Calculated properties

Within ωB97M-V//r2SCAN+rVV10, the reaction Cu* + DME(g) → Cu(DME)* (DME = 1,2-dimethoxyethane) at a top Cu atom (originally bonded to 3 Cl) on CuCl(110) (in-plane supercell area: 1.60 nm2) (remark: not checked against measurements; the whole slab distorted, so it may not be the real surface) is found to have a reaction energy of the ligand's uptake of -0.96 eV. the reaction Co(CF₃)(CO)₄(g) → Co(CO)₄(g) + CF₃(g) was studied in ωB97M-V//ωB97X-D3(BJ) (remark: not checked against measurements; the double hybrid and the other functionals disagree), where its bond dissociation energy at 0 K equals 2.20 eV. Y on Zr's site next to interstitial H in HfZrO4 in Pc (net spin 1 μB at charge +1 and 0 μB at charge 0, in a metastable form at charge 0) was studied in hybrid DFT (HSE06) (remark: the same atoms are lower as another defect), where its mass-weighted displacement ΔQ between the charge states (+1/0) equals 3.05 amu^½ Å and its largest displacement of an atom between the charge states (+1/0) equals 0.18 Å. The Se_Si–Au_Si complex in silicon (Si) (charge +1, spin 1, about C3v symmetry, nucleus: Si with 3 Si at 2.33 to 2.34 Å and 1 Au at 2.40 Å, 2.4 Å from the atom with the most spin, mean of 3 alike) was studied in hybrid DFT (HSE06) (remark: the ground state is unsure; the isotropic part lacks core polarization), where its principal ²⁹Si hyperfine value (smallest in size) equals -30.4 MHz, its principal ²⁹Si hyperfine value (middle in size) equals -30.6 MHz and its principal ²⁹Si hyperfine value (largest in size) equals -77.2 MHz. Within HSE06-D3(BJ)//r2SCAN+rVV10, the reaction B2H6(g) → BH3* + BH3(g) (dissociative adsorption; one BH3 stays on the Ge atom) at the two atoms of one dimer (bare Ge and bare P) on otherwise hydrogen-terminated Ge(001) 2x1 surface (2.56 nm² simulation cell) (remark: r2SCAN+rVV10 missed its lab check on barriers; a lower path may exist; no saddle was found) is found to have an activation barrier (from the adsorbed state) of 1.65 eV. Within ωB97M-V/SMD//B3LYP-D4, OH⁻-mediated Hf–O bond scission in the HfO₂ model cluster Hf(OH)F₂-OHf(OH)₃ in water (hydrolysis in 1 M etchant with 3 extra explicit solvent waters) (remark: this method missed its lab check; the metal has fewer neighbors than in many solids, so may react far more easily than its film; the metal may hold too few waters; ωB97M-V's barriers on metals are below measured ones; forms with a further bridge, which can be much lower, were left out) is found to have a Gibbs energy barrier at 25 °C (largest rise from the reactants or any minimum reached first) of 64.8 kJ/mol and a log10 of the Eyring rate per bond in s⁻¹ (25 °C, 1 mol/L of etchant) of 1.4. Within r2SCAN molecular dynamics, a lattice C atom given an initial recoil energy in silicon carbide (SiC) in F4̄3m (single 35.7 eV recoil along [-0.2 -1 -0.57] in a 184-atom cell at 0 K, 4-fold Si coordination, launched 29° from the vector to a bonded neighbour, initial line of flight passing 0.9 Å from the Si atom 1.6 Å ahead) is found to have a time of the highest potential energy of 46.8 fs, a distance of the struck atom from its site (at the highest potential energy) of 2.59 Å, a closest C-C approach in the cell of 1.20 Å, a closest C-Si approach in the cell of 1.23 Å and a closest Si-Si approach in the cell of 2.04 Å. Within PBEsol ΔSCF on r2SCAN+rVV10 geometries, an O atom (in OH; bonded to H, and to 2 Hf of the surface) of reacted H2O (split into OH (on Hf) and H (on N)) on amino-functionalized (001) facet of monoclinic-phase HfO₂, carrying 3.8 NH₂ bridges and 3.8 OH bridges per nm² (adsorbed at an areal density of 0.95/nm²) (remark: its lab check passed, but had no case like this; the surface is metastable, as it has a lower form; other products may be lower) is found to have a core-level O 1s binding energy (from the vacuum level of the adsorbate-free surface, calibrated to one measured line) of 535.91 eV and a core-level O 1s binding-energy shift (relative to the substrate's own line) of 1.10 eV. Within DFT (PBEsol), the Zn impurity on the (110) surface of molybdenum (Mo) in Im3̄m ((5 4 1̄) vicinal without reconstruction, 11.5 Å wide terraces separated by steps running along [11̄1], Zn–Zn spacing 8.1 Å parallel to the steps, with respect to Zn replacing an outermost-layer Mo atom midway between steps) (remark: not checked against measurements) is found to have a site energy (in place of a step-edge Mo atom) of -0.27 eV, a site energy (in place of a top-layer Mo atom at the step's foot) of 0.72 eV, a site energy (attached to the step as an adatom, with the extra Mo atom at the bulk's energy) of -0.20 eV and a site energy (as an adatom on the terrace, with the extra Mo atom at the bulk's energy) of 0.45 eV. the Cu monomer on Al(111) with a quarter of the first-layer atoms replaced by W was studied in RPBE (remark: not checked against measurements; the adatom is metastable, as it's lower once it enters or rearranges the surface; the added element's arrangement is assumed), where its hopping diffusion barrier in the easiest direction equals 0.341 eV and its barrier for exchange with a surface atom equals 0.195 eV. Within HSE06-D3(BJ)//r2SCAN+rVV10, the reaction O-SiHMe2* + H2O → O-SiMe2(OH)* + H2 (co-reactant's ligand exchange; following O-H* + SiH2Me2 → O-SiHMe2* + H2; the grafted Si is bonded to one O of the surface) on SiO₂(101) (α-cristobalite, 4.9 single silanols/nm²) (computational cell spanning 1.63 nm^2) is found to have a calculated gap of the thin slab with its surface states (before the step) of 7.05 eV, a highest occupied level of the slab (before the step, relative to vacuum) of -8.27 eV, a lowest unoccupied level of the slab (before the step, relative to vacuum) of -1.22 eV, a calculated gap of the thin slab with its surface states (at the transition state) of 5.56 eV, a calculated gap of the thin slab with its surface states (after the step, with any gaseous product gone) of 7.00 eV and a highest occupied level of the slab (after the step, with any gaseous product gone, relative to vacuum) of -8.21 eV. The reaction AlMe2(OiPr) → AlMe(OiPr)* + Me* (dissociative adsorption) on clean amorphous InGaZnO₄ surface (computational cell spanning 1.16 nm^2) was studied in r2SCAN+rVV10 (remark: one patch of a glass that a learned potential made), where its change in the cell's outward dipole (with the products adsorbed, from the surface before the step) equals 0.57 e Å. Be substituting for Al at an a-type threading edge dislocation (TED) in aluminum nitride (AlN) in P6₃mc (Burgers vector 1/3⟨11-20⟩, line along [0001], glide plane (1-100), core structure: 4 ring, one defect per 10.0 Å of line) was studied in DFT (r2SCAN) (remark: this method missed its lab check in Si; the clean core has a lower form, which was corrected for), where its binding energy to the dislocation (positive if they attract, Fermi level 0.56 eV above the valence band) equals 2.29 eV and its binding energy to the dislocation (positive if they attract, Fermi level 3.09 eV above the valence band) equals 1.78 eV. Within hybrid DFT (HSE06), Pd_Zr in m-zirconia (total magnetic moment 2 μB for q = +2 and 1 μB for q = +1, metastable configuration at q = +2) (remark: the same atoms are lower as another defect; the host also self-traps holes; from an extrapolated curve; such barriers missed their lab check, and real ones can be far lower) is found to have a Marcus capture barrier (hole capture at charge +1) of 0.14 eV. Mn_Ta in AlTa₂C in P6₃/mmc was studied in DFT (r2SCAN), where its magnetic moment of Mn equals 3.30 μB, its relaxation volume equals -2.3 Å³ and its shortest Mn-C distance equals 2.14 Å. CH3CH(CH3)NCCH3 adsorbed on Al-terminated NiAl(100) was studied in RPBE//rev-vdW-DF2 (remark: the same calculation in rev-vdW-DF2 missed its lab check), where its formation energy (against CH4(g), NH3(g) and H2(g)) equals 4.43 eV.